According to PBE, ordered SnS0.4Se0.2Te0.4 (space group I4mm, tetragonal) (at 3 gigapascals) has a ΔV/V of -6.981 %.
According to PBEsol, Pb3HgSnS5 (space group I4mm, tetragonal) (at 2 gigapascals) has a ΔV/V of -3.178 %.
According to PBE, NbZrCN (space group R3m, rhombohedral) (at 2.5 gigapascals) has a ΔV/V of -0.922 %.
According to PBE+D3(BJ), LiInPCl (space group R3m, rhombohedral) (at 2 gigapascals) has a ΔV/V of -8.837 %.
According to PBEsol, Y2Ti2O5S2 (space group I4/mmm, tetragonal) (at 12 gigapascals) has a ΔV/V of -6.700 %.
At the PBEsol level, La2TiGaO6 (space group P4/mmm) (at 5 GPa) shows a ΔV/V of -2.403 %.
At the PBE level, ZnSiPBi (space group R3m) (at 1 GPa) shows a ΔV/V of -1.991 %.
At the PBEsol level, ZrMoN2 (space group P-3m1) (at 5 GPa) shows a ΔV/V of -1.606 %.
According to r2SCAN, V2Se5 (space group I4/mmm, tetragonal) (at 2 gigapascals) has a ΔV/V of -4.211 %.
At the LDA level, Au2HgSn (space group P-6m2, hexagonal) (at 0.5 gigapascals) shows a ΔV/V of -0.506 %.
According to rev-vdW-DF2, PtSiCSn (space group R3m, rhombohedral) (at 4 gigapascals) has a ΔV/V of -2.588 %.
According to PBE, LaGdV2O6 (space group P4/mmm, tetragonal) (at 4 gigapascals) (remark: not the ground state) has a ΔV/V of -2.757 %.